Computed values

When Cs2Co3N2S (space group No. 191) is calculated with PET-OMat-S (machine-learned potential), the lowest zone-center optical phonon frequency (negative if imaginary) is -237.1 cm⁻¹.
We ran DFT-PBE on Al6P2As3Sb (space group Cm) (+1.6% uniaxial strain along [001], other dimensions held) and found that its lowest zone-center optical phonon frequency (negative if imaginary) is 76.31 cm⁻¹.